DFT results

According to HSE06 hybrid DFT, orthorhombic TiGdO<sub>3</sub> has a calculated minimum vertical gap between the valence and conduction bands of 2.06 eV, a ρ of 7.13 g/cm^3 and a formation energy ΔE<sub>cp</sub> relative to the most competing phases of -22 meV per atom.
According to r2SCAN meta-GGA, GaCoDy (Pnma) has a current spin polarization P (majority minus minority) of 0.00 %, a smallest principal value of the plasma frequency tensor of 1.89 eV, a maximum plasma frequency over all directions of 2.78 eV, a ρλ product of 24.2 10⁻¹⁶ Ω m², a ρλ along the best axis of 18.4 10⁻¹⁶ Ω m² and a highest ρλ among the transport axes of 35.8 10⁻¹⁶ Ω m².
At the BEEF-vdW level, SnZrCu<sub>2</sub> (P6<sub>3</sub>/mmc) shows a formation energy from the elements of -0.25 eV per atom.
At the r2SCAN meta-GGA level, Ni3In2O8 (C2/m) shows a calculated bandgap of 0.13 eV.